Crystal & System & Functional & Remark & Result \\
\hline
adlayer of atomic Al on Al/Cu-terminated η2-CuAl(001) (axes b < c < a) & periodic surface cell of 1.23 square nanometres & r2SCAN+rVV10//rev-vdW-DF2 & not checked against measurements & average formation energy per adsorbate with respect to solid Al, 12.2 adsorbates/nm² 0.02 eV; average formation energy per adsorbate with respect to solid Al, 14.6 adsorbates/nm² 0.04 eV; average formation energy per adsorbate with respect to solid Al, 17.0 adsorbates/nm² 0.06 eV \\
an adlayer of atomic Cl on Al-terminated Ni2Al3(10-11) & 1.21 nm² cell & r2SCAN+rVV10//rev-vdW-DF2 & not checked against measurements; the surface itself rearranges & integral formation energy per adsorbate at 11.6 nm⁻², referred to gaseous Cl$_2$ -2.29 eV \\
Rh(100) slab with an OH adsorbate layer & periodic surface cell of 1.16 square nanometres & rev-vdW-DF2 & lies above a mixture of thinner and denser layers in rev-vdW-DF2 & average formation energy per adsorbed species at 5.2 per square nanometre, relative to H$_2$O and H$_2$ in the gas phase -0.50 eV; average formation energy per adsorbed species at 8.6 per square nanometre, relative to H$_2$O and H$_2$ in the gas phase -0.38 eV \\
RuAl(110) slab with Al/Ru termination and a N(CH$_3$)$_2$ adsorbate layer & periodic surface cell of 1.01 square nanometres & RPBE//rev-vdW-DF2 & not checked against measurements; at best metastable in rev-vdW-DF2; a forced packing, past saturation & coverage-dependent average formation energy per adsorbate, θ = 7.9 nm⁻², relative to CH$_4$, NH$_3$ and H$_2$ in the gas phase 5.38 eV \\
Ti$_5$Si$_3$(0001) slab with Si/Ti termination and a SiCl adsorbate layer & periodic surface cell of 1.44 square nanometres & r2SCAN+rVV10//rev-vdW-DF2 & not checked against measurements; run without spin, with rev-vdW-DF2's change with spin added & coverage-dependent average formation energy per adsorbate, θ = 8.3 nm⁻², relative to SiH$_4$, HCl and H$_2$ in the gas phase -1.37 eV; coverage-dependent average formation energy per adsorbate, θ = 10.4 nm⁻², relative to SiH$_4$, HCl and H$_2$ in the gas phase -1.20 eV \\
an adlayer of MeCp on Al-terminated D023-ZrAl3(110) & 1.47 nm² cell & optB88-vdW//rev-vdW-DF2 & not checked against measurements; lies above a mixture of thinner and denser layers in rev-vdW-DF2 & average formation energy per adsorbed species at 3.4 per square nanometre, relative to CH$_4$ and H$_2$ in the gas phase 5.57 eV \\
adlayer of atomic Ni on Ni/Si-terminated NiSi(010) (axes b < a < c) & periodic surface cell of 1.16 square nanometres & rev-vdW-DF2 & not checked against measurements & average formation energy per adsorbate with respect to solid Ni, 0.9 adsorbates/nm² -0.43 eV \\
Ir(100) slab with a HCOO adsorbate layer & periodic surface cell of 1.19 square nanometres & rev-vdW-DF2 & a forced packing, past saturation & coverage-dependent average formation energy per adsorbate, θ = 10.9 nm⁻², relative to H$_2$O, CH$_4$ and H$_2$ in the gas phase 2.16 eV \\
θ-CuAl$_2$(101) (Al/Cu termination) with a CH adlayer & periodic surface cell of 1.41 square nanometres & r2SCAN+rVV10//rev-vdW-DF2 & not checked against measurements; the surface itself rearranges; may be far too high, as forms that rebuild the surface were set aside & average formation energy per adsorbed species at 8.5 per square nanometre, relative to CH$_4$ and H$_2$ in the gas phase 1.68 eV; average formation energy per adsorbed species at 9.2 per square nanometre, relative to CH$_4$ and H$_2$ in the gas phase 1.68 eV \\
CoSi$_2$(110) slab with Co/Si termination and a CH$_3$O adsorbate layer & periodic surface cell of 1.21 square nanometres & RPBE//rev-vdW-DF2 & not checked against measurements; the surface itself rearranges; at best metastable in rev-vdW-DF2; lies above a mixture of thinner and denser layers in rev-vdW-DF2; may be far too high, as forms that rebuild the surface were set aside & coverage-dependent average formation energy per adsorbate, θ = 12.4 nm⁻², relative to CH$_4$, H$_2$O and H$_2$ in the gas phase 2.02 eV \\
F adlayer on the Al-terminated NiAl(100) surface & periodic surface cell of 1.0 square nanometres & rev-vdW-DF2 & not checked against measurements & integral formation energy per adsorbate at 16.1 nm⁻², referred to gaseous F$_2$ -4.53 eV \\